Calculated properties

Formula, Symmetry, System, Theory, Result
TaNb4CN4, P3m1, +2.25% shear strain between [11-20] and [0001], PET-OMAD-S (machine-learned potential), energy relative to the unstrained cell 2.972 meV/atom; shear stress 3.833 GPa
NiAl3, I4/mmm, -, GGA-PBEsol, volume 13.9 Å³/atom
PbSbAsO6, P312, (0001)-plane biaxial strain: -1.2%, GGA-PBEsol, calculated band gap 2.12 eV
Mg2GeSiO6, R3, -, GGA-PBE, energy of formation -2.39 eV/atom
TaNbN2, P3m1, -, GGA-PBEsol, density of states within about 0.2 eV of the Fermi level 0.247 states/eV per atom; mean Fermi velocity 3.302 10⁵ m/s
Hf4Mo2BN, P-3m1, at a pressure of 8 GPa, PET-OMAD-S (machine-learned potential), volume 15.0 Å³/atom
ScGa2Al3N6, P3m1, -, HSE03, calculated band gap 3.77 eV
ordered AlP0.5As0.5, Pmn2_1, (001)-plane biaxial strain: +0.8%, GFN1-xTB (tight binding), volume 21.7 Å³/atom
CrMoCN, P-6m2, at a pressure of 8 GPa, PET-MAD-S 1.6 (machine-learned potential), volume 9.0 Å³/atom
Na4HgAs2, R-3m, -, WC, bulk modulus 23 GPa
Sn4S2SeTe, Pm, -, rev-vdW-DF2, density 5.561 g/cm³; mean distance to the nearest neighbour 2.718 Å; lattice constant a 4.594 Å; lattice constant b 4.174 Å; lattice constant c 11.61 Å; β of the conventional cell 90.41 °
ScInN2, P-6m2, +1.2% uniaxial strain along [0001], GLLB-SC, calculated smallest direct gap 1.474 eV